DFT results

La2RhAu3Ga4 in P-4m2 by r²SCAN => main component V_zz of the EFG tensor at Rh 0.21 ×10²¹ V/m²
Zr(SeO3)2 in P21/c, 300 K by r²SCAN => median free path of the heat carriers 3.8 nm, median τ_ph (heat carriers) 2.7 ps
orthorhombic BaCu2Se2(101) deposited on trigonal Ge2Sb2Te5(0001) by r2SCAN+rVV10 with HSE06 band edges => valence-band offset (BaCu2Se2 minus Ge2Sb2Te5) -0.11 eV, conduction-band offset (BaCu2Se2 minus Ge2Sb2Te5) 1.27 eV
Zn3In2Se6 in R3 by r2SCAN+rVV10 and r2SCAN => hole-polaron mass m_pol 0.81 m_e
Sr2BiOsO6 in C2/m by r²SCAN => Bi quadrupolar coupling constant C_Q (absolute value) 13.5 MHz, highest nuclear quadrupole resonance frequency of bismuth 2.16 MHz, main component V_zz of the EFG tensor at Os -2.28 ×10²¹ V/m², η of the EFG at Os 0.20, Os quadrupolar coupling constant C_Q (absolute value) 47.5 MHz, highest nuclear quadrupole resonance frequency of osmium 23.9 MHz
Ti2VPt in P4/mmm by r²SCAN (remark: With all its spins parallel, the crystal lies 43 meV per spin above this order in r2SCAN, which is far more than in the model. So its spins don't follow the model, and none of these values can be relied on) => Weiss temperature θ_W 18 K
baddeleyite-type TiO2, Ti self-interstitial (Ti_i), under the most favorable growth conditions for the defect by r2SCAN with HSE06 band edges (remark: further charges may be stable) => defect formation energy at the valence band maximum (q = +2) -2.44 eV, defect formation energy at the valence band maximum (q = +1) 0.54 eV
LiHSeO3 in P212121 by r²SCAN => rms vibrational amplitude of lithium along a single axis at T = 0 K 0.085 Å, rms vibrational amplitude of hydrogen along a single axis at T = 0 K 0.128 Å, rms vibrational amplitude of selenium along a single axis at T = 0 K 0.046 Å, rms vibrational amplitude of oxygen along a single axis at T = 0 K 0.071 Å
Sc2IrSi3 in Cm, 193Ir Mössbauer spectrum by r²SCAN => Ir quadrupole splitting -1.74 mm/s, main component V_zz of the EFG tensor at Ir -10.2 ×10²¹ V/m², η of the EFG at Ir 0.84
C17H11AuClN5Pt in Cmc21 by r2SCAN+rVV10 => main component V_zz of the EFG tensor at Au -62.0 ×10²¹ V/m², η of the EFG at Au 0.19, Au quadrupolar coupling constant C_Q (absolute value) 821 MHz, highest nuclear quadrupole resonance frequency of gold 413 MHz
Y4SiSb2 in I-42d, 121Sb Mössbauer spectrum by r2SCAN+rVV10 => quadrupole coupling eQV_zz at the Sb site -3.75 mm/s, main component V_zz of the EFG tensor at Sb 8.56 ×10²¹ V/m², η of the EFG at Sb 0.84
BiSbTeSe2 in R3m by PBE0 => E_f -0.28 eV/atom